Computed values

polar o-ZrO2 with 6.25% of the cations replaced by Sc and 1.56% of the O sites left vacant as compensation, (111) film at 0% biaxial strain, one quasi-random Zr30Sc2O63 cell, uniform polarization reversal with the polar and spacer layers swapping roles by r2SCAN meta-GGA (remark: the same calculation in r2SCAN+rVV10 missed its lab check; real films switch at far lower fields) => ideal coercive field from the steepest point of the switching energy profile, forward 8.5 MV/cm, Ec,int from the path's maximum slope, backward direction 6.9 MV/cm
0.5 ML O(3-fold hollow)/Mo(110)-(2×1), C atom (bonded to 3 H and C) of intact adsorbed MeCHO, coverage 0.89 per nm² by PBEsol ΔSCF on r2SCAN+rVV10 geometries (remark: not checked against measurements) => core-level C 1s binding-energy shift (relative to C bonded to 3 H and C in gaseous MeCHO, after adding the adsorbate-free surface's work function) -2.09 eV
α-cristobalite SiO2(101) with 4.9 single silanols per nm², band of the O-H stretch of hydrogen-bonded OH bonded to Si (the higher in wavenumber of 2 such; one mode per cell) at the reacting site after the step O-SiH2I* + H2O → O-SiH2(OH)* + HI (earlier: SiH2I2 binds at O-H and loses I as HI), 1.6 nm² cell by rev-vdW-DF2 (remark: not checked against measurements; the product may have lower forms) => out-of-plane IR intensity per cell 100 km/mol
gas-phase reaction CHF3 → CF2 + HF by CCSD(T)//PBE0-D3(BJ) (remark: the same calculation in ωB97M-V missed its lab check on main-group barriers) => activation enthalpy ΔH‡ at 298 K, one step 306.1 kJ mol⁻¹
an O vacancy in a stack of amorphous Al2O3 between Mo(110) electrodes with 6.2 more O per nm², 3.9 Å from the electrode's outer plane at interface 2, in the amorphous Al2O3, at a site bonded to 3 Al, 8.9×10¹³ per cm² by LAK (remark: one site in one model) => defect-to-electrode electron transfer (Bader charge analysis) 1.05
reaction AlH(Cp)* → AlH* + (Cp)* on Al/Sc-terminated Al3Sc(111) by optB88-vdW//rev-vdW-DF2 (remark: the same calculation in rev-vdW-DF2 missed its lab check) => activation barrier relative to the adsorbed reactant 0.54 eV
Ge, lattice vacancy, net spin 0 μB at charge 0 and 1 μB at charge -1 by HISS (remark: the spin is unsure; such values missed their lab check) => vertical photoluminescence energy for electron capture at charge 0 0.63 eV, vertical photoionization energy for electron emission from charge state -1 0.82 eV, vertical emission energy for radiative hole capture at charge state -1 0.24 eV, Franck-Condon photoionization energy for hole release from charge 0 0.44 eV
amorphous InGaZnO4 of low density (5.53 g/cm³), O atom (neighbours Ga at 1.98 Å (which has 4 O), Zn at 2.01 Å (4 O), In at 2.09 Å (5 O), Zn at 2.22 Å (5 O); 2.31 Å from the defect) at an O vacancy holding one H (charge -1; as H on metal; the missing O was bonded to 2 In and 1 Ga; nearest metals In at 1.4 Å, In at 2.1 Å, Ga at 2.7 Å, Ga at 3.2 Å and Zn at 3.2 Å) by r2SCAN ΔSCF (remark: not checked against measurements; a learned potential made the glass; it may ionize in a larger cell; metals trap two of the electrons, and in HSE06 such forms are almost never as stable as charge +1; without the cell's charged background, about 0.2 eV higher per unit of positive charge) => O 1s XPS binding energy shift vs. the mean over O atoms in the defect-free film -0.56 eV